{"formula": "HfTa2Mn3", "sg": "P4/mmm", "xc": "r2SCAN+rVV10", "remark": "doubtful: it includes the strain energy of another functional's geometry", "ΔE_f [eV/atom]": -0.13}
{"formula": "B-Nb2O5", "sg": "C2/c", "case": "Ga substituting for Nb, 1 in 8", "xc": "r²SCAN", "substitutional energy [eV]": 7.60}
{"formula": "orthorhombic TaVSi", "sg": "Pnma", "case": "(0 0 1) slab, 15.7 Å thin film", "xc": "HSE", "electron work function [eV]": 4.27}
{"formula": "trigonal ordered Ga0.25Al0.75As", "sg": "P3m1", "case": "substitutional Pb on the Al site (site 2 of 3), 1 in every 12 substituted", "xc": "r²SCAN", "calculated maximum gap around the Fermi energy [eV]": 0.397, "calculated energy separation between the highest filled and lowest empty states [eV]": 0.000, "measured": "undoped Ga0.25Al0.75As (alloy, F-43m): band gap = 2.0 eV (300 K, indirect, Schottky barrier photoresponse)"}
{"formula": "trigonal ScTeI", "sg": "P3m1", "case": "2D slab, 2 ML", "xc": "r2SCAN+D3(BJ)", "mean nearest-neighbor separation [Å]": 2.898, "vertical distance between the top and bottom atoms [Å]": 10.30, "mean interlayer distance [Å]": 6.877}
{"formula": "HfPd3Te7Se", "sg": "P3m1", "case": "Ni substituting for Pd (site 3 of 3), 1 in 9", "xc": "r2SCAN+rVV10", "electronic density of states near the Fermi level (within about 0.4 eV) [states/eV per atom]": 0.412}
{"formula": "rhombohedral Pd3AuSn2Sb6", "sg": "R-3", "case": "(0001) slab, 7.5 Å thin film", "xc": "N12", "remark": "doubtful: the k-mesh, or the interpolation on it, may be too coarse", "electron work function [eV]": 4.18}
{"formula": "hexagonal HfPdIn", "sg": "P-62m", "case": "(10-10) slab, 13.1 Å thin film", "xc": "r2SCAN+SOC", "electronic density of states near the Fermi level (within about 0.2 eV) [states/eV per atom]": 0.604}
{"formula": "half-Heusler CePtBi", "case": "(1 1 0) slab, 9.6 Å thin film", "xc": "LDA", "calculated E_g [eV]": 0.00}
{"formula": "RbCaF3", "sg": "P4/mbm", "case": "(101) surface, 14.5 Å film", "xc": "PBEsol+D3(BJ)", "ionization potential (IP) [eV]": 7.45}
{"formula": "D019 WCo3", "sg": "P63/mmc", "case": "Zn substituting for W, 25% Zn", "xc": "PBEsol+DMFT", "largest paramagnetic-state d-shell local moment at long times [Bohr magnetons]": 0.402, "max. instantaneous d moment [Bohr magnetons]": 1.478}
{"formula": "Y7Pd2S2", "sg": "Imm2", "case": "(010) surface, 22.3 Å film", "xc": "r²SCAN", "electronic density of states near the Fermi level (within about 0.2 eV) [states/eV per atom]": 0.960}
{"formula": "V3WO8", "sg": "Immm", "xc": "PBEsol+DMFT", "largest paramagnetic-state d-shell local moment at long times [Bohr magnetons]": 1.917, "max. instantaneous d moment [Bohr magnetons]": 2.216}
{"formula": "trigonal ordered Mg0.5Zn1.5CuO3", "sg": "P31m", "xc": "AM05", "magnetic moment per atom [μB/atom]": 0.17}
{"formula": "tetragonal Hf2Zr2NbN5", "sg": "I4mm", "case": "substitutional P on the N site (next to 4 Hf and 2 Zr), 1 in every 25 substituted", "xc": "BEEF-vdW", "electronic density of states near the Fermi level (within about 0.4 eV) [states/eV per atom]": 0.326}
{"formula": "Cu2C3S3", "sg": "P-1", "xc": "LDA", "electronic density of states near the Fermi level (within about 0.4 eV) [states/eV per atom]": 0.230}
{"formula": "hexagonal Mg4LaCu", "sg": "P-62m", "case": "substitutional Ca on the Mg site (next to 2 Cu, 2 La and 8 Mg), 1 in every 24 substituted", "xc": "MACE-MPA-0 (machine-learned potential)", "substitutional energy [eV]": 0.49}
{"formula": "monoclinic MnCoNi6", "sg": "C2/m", "case": "neutral Co vacancy, 32-atom simulation cell, with respect to the elemental phases", "xc": "PET-OMat-S (machine-learned potential)", "ΔE_f [eV]": 1.64}
{"formula": "tetragonal CdIn2O4", "sg": "I41/amd", "case": "substitutional Te on the Cd site, 1 in every 4 substituted", "xc": "GGA-PBEsol", "calculated maximum gap around the Fermi energy [eV]": 0.983, "calculated energy separation between the highest filled and lowest empty states [eV]": 0.000}
{"formula": "enargite-type Cu3PSe4", "case": "substitutional Pb on the Cu site (site 1 of 2), 1 in every 12 substituted", "xc": "PET-MAD-S 1.6+D3(BJ) (machine-learned potential)", "substitutional energy [eV]": 0.46}
{"formula": "trigonal Ti5Ge3", "sg": "P-31m", "case": "substitutional Sb on the Ge site, 1 in every 18 substituted", "xc": "BEEF-vdW", "electronic density of states near the Fermi level (within about 0.4 eV) [states/eV per atom]": 0.818}
{"formula": "tetragonal Nb6WPd", "sg": "I4/mmm", "xc": "r2SCAN+rVV10", "mean atomic volume [Å³/atom]": 17.2}
{"formula": "tetragonal Cd2OSe", "sg": "I-42d", "xc": "revTPSS", "remark": "doubtful: it includes the strain energy of another functional's geometry", "ΔE_f [eV/atom]": -0.71}
{"formula": "monoclinic Ru4NiSi5", "sg": "C2/m", "xc": "GGA-PBEsol", "ΔE_f [eV/atom]": -0.59}